The band of the N-H stretch of NH bonded to Mo and N (mixed with the symmetric N-H stretch of weakly hydrogen-bonded NH2 bonded to N; one mode per cell) at the reacting site after the step O-MoCl4* + N2H4 → O-MoCl3(NHNH2)* + HCl (earlier: MoCl5 binds at O-H and loses Cl as HCl) on alpha-cristobalite SiO$_2$ (101) surface carrying 4.9 × 10¹⁴ single silanols/cm² (computational cell 1.6 nm² in area) was studied in r2SCAN+rVV10 (remark: such values missed their lab check in r2SCAN+rVV10; the product may have lower forms), where its harmonic vibrational wavenumber ν̃ equals 3431 cm-1 and its harmonic freq. (deuterated, H → D) equals 2509 cm-1.